DFT results

m-hafnium(IV) oxide, Nᵢ-Zr_{Hf} complex, charge +2, spin 1/2, about C1 symmetry, nucleus: Hf with 7 O at 2.02 to 2.24 Å and 1 N at 2.59 Å, 2.59 Å from the atom with the most spin; PBEsol on HSE06 geometries; Voronoi spin population of the atom 0.004 electrons
4H-carborundum (P6₃mc), Ti_{Si}-Si_{C} complex, 4H polytype, charge -1, spin 1/2, on the quasi-cubic site of C and the quasi-cubic site of Si, about Cs symmetry, nucleus: Ti with 4 C at 1.98 to 2.36 Å and 3 Si at 2.35 to 2.64 Å, part of the defect and with the most spin; r²SCAN on HSE06 geometries (remark: a mean over unlike nuclei or directions); Voronoi spin population of the atom 0.562 electrons